Computed values

ordered Mg0.5Zn0.5Se (P-4m2), calcium replacing magnesium (Ca_Mg), chemically ordered alloy / r2SCAN+rVV10 / distance from the Ca atom to its nearest neighbour, Se (charge 0): 2.77 Å / displacement of the Ca atom from the lattice site (charge 0): 0.01 Å